Compound	Symmetry	Case	Functional	Remark	Result
TiVC2	R-3m	(11-20) face, 6.0 Å slab	DFT-PBE	-	mean distance to the nearest neighbour 1.980 Å; distance between the film's outermost nuclei 4.506 Å; shortest distance between two atoms 1.903 Å
ordered Si1.5Ge0.5C	P21	B atom occupying a C lattice site (site 1 of 2), 1 out of 8	DFT-PBEsol	-	lattice constant a 4.768 Å; lattice constant b 4.715 Å; lattice constant c 7.541 Å; mean distance from the doped site to its 4 nearest neighbours 2.009 Å; change in volume per atom 1.425 %
Pd2SbHg	Fm-3m	neutral Sb vacancy defect, simulation box of 32 atoms	DFT (r2SCAN)	-	density of states within about 0.4 eV of the Fermi level 0.361 states/eV per atom
ordered Ta0.5Nb0.5Al3	C2/m	(010) face, 7.7 Å slab	optB88-vdW	-	calculated band gap 0.00 eV
TiNbC2	R-3m	Ta atom occupying a Ti lattice site, 1 out of 7	DFT (r2SCAN)	-	lattice constant a 3.126 Å; lattice constant c 15.31 Å; mean distance from the doped site to its 6 nearest neighbours 2.206 Å; change in volume per atom 0.692 %
Pd4Ni2Ge3	Amm2	-	DFT-PBEsol	-	bulk modulus 185 GPa
NbMo2CN2	P3m1	neutral H in an interstitial position, 24-atom cell, μi = μi(pure element)	DFT-PBEsol	doubtful: it includes the strain energy of another functional's geometry	defect formation energy 0.71 eV
CuInTe2	P-4m2	free-standing 2D crystal, 5 layers thick	PET-OMat-S+D3(BJ) (machine-learned potential)	-	cleavage energy 0.52 J/m²